N12 gives Sn substituting for In in InGa5BAs7 (space group R3m) (1 in 4) (remark: doubtful: it includes the strain energy of another functional's geometry) a ΔE_sub of 0.32 eV.

DFT-PBEsol predicts that Ta substituting for Ti (site 2 of 2) in Ti3SnC (space group C2/m) (1 in 18) has a ΔE_sub of 0.96 eV.

PET-OMat-S (machine-learned potential) predicts that manganese-site iron (next to 8 Mn) in Mn3Co (space group Fm-3m) (1 in 24) has a ΔE_sub of 0.17 eV.

r2SCAN+rVV10 predicts that germanium-site molybdenum in GeBi4Te7 (space group P-3m1) (1 in 4) has a ΔE_sub of 1.14 eV.

DFT (LDA) predicts that germanium-site vanadium in orthorhombic MgGeN2 (space group Pna2_1) (1 in 8) (remark: doubtful: it includes the strain energy of another functional's geometry) has a ΔE_sub of -0.44 eV.

MACE-MPA-0 (machine-learned potential) predicts that bismuth-site antimony in LiGeBiTe3 (space group P3m1) (1 in 4) has a ΔE_sub of 0.33 eV.

DFT-r2SCAN gives carbon-site silicon (next to 2 Ta and 4 Ti) in Ti5Ta3C4 (space group Cm) (1 in 8) a ΔE_sub of 3.55 eV.

DFT-r2SCAN predicts that oxygen-site selenium (next to 2 Si) in Bi2Si3O9 (space group P6_3/m) (1 in 18) has a ΔE_sub of 5.07 eV.

DFT-r2SCAN gives lanthanum-site calcium in LaRuCo2 (space group R3m) (1 in 8) (remark: doubtful: it includes the strain energy of another functional's geometry) a ΔE_sub of 0.64 eV.

MS-PBEl predicts that titanium-site tungsten (site 3 of 3) in Ti3PtSi4 (space group Pm) (1 in 12) (remark: doubtful: it includes the strain energy of another functional's geometry) has a ΔE_sub of 1.68 eV.

MACE-MPA-0 (machine-learned potential) gives germanium-site silver in Zr3GeO8 (space group I-42m) (1 in 4) a ΔE_sub of 7.40 eV.

DFT-r2SCAN predicts that magnesium-site germanium in zinc-blende MgSe (1 in 27) has a ΔE_sub of 3.44 eV.

DFT-HSE06 predicts that copper-site lead in MgCu2GeTe4 (space group I-42m) (1 in 10) (remark: doubtful: it includes the strain energy of another functional's geometry) has a ΔE_sub of 1.43 eV.

optB88-vdW gives tungsten-site vanadium in BaW2O6 (space group C2/m) (1 in 8) (remark: doubtful: it includes the strain energy of another functional's geometry) a ΔE_sub of -0.32 eV.

DFT (LDA) gives Al substituting for B (site 3 of 3) in BeB2C2 (space group Pmmn) (1 in 16) (remark: doubtful: it includes the strain energy of another functional's geometry) a ΔE_sub of 3.79 eV.

WC predicts that Si substituting for In (site 2 of 2) in In2Ga4BP7 (space group Cm) (1 in 4) (remark: doubtful: it includes the strain energy of another functional's geometry) has a ΔE_sub of 0.41 eV.